Calculated properties

Compound & System & Theory & Remark & Cl local vibrational mode (LVM) frequency, lowest of three, host frozen [cm^-1] & Middle of three vibrational eigenfrequencies with only the Cl atom free to move [cm^-1] & Cl vibrational frequency (highest of three modes, frozen lattice) [cm^-1] \\
\hline
Cl at a subsurface interstitial site of Si-terminated TaSi$_2$(10-12) & areal chlorine concentration 1.0 nm⁻², lowest-energy configuration with the atom 2.15–4.3 Å below the surface & rev-vdW-DF2 & metastable, as a structure with a displaced host atom lies over 1 eV lower & 240 & 299 & 466 \\